KYIn2I5Cl (space group P1); HSE06; mean distance from I to its nearest neighbour 3.049 Å
Cs2SI2Cl2Br2 (space group Fmmm); r²SCAN; mean distance from I to its nearest neighbour 2.812 Å
KYIn2I3Cl3 (space group P1); HSE06; mean distance from I to its nearest neighbour 3.056 Å
Ga2IBr3 (space group Cm); rVV10; mean distance from I to its nearest neighbour 2.552 Å; mean distance from Br to its nearest neighbour 2.471 Å
Tl2H2IBr3 (space group Fmm2); r²SCAN; mean distance from I to its nearest neighbour 2.051 Å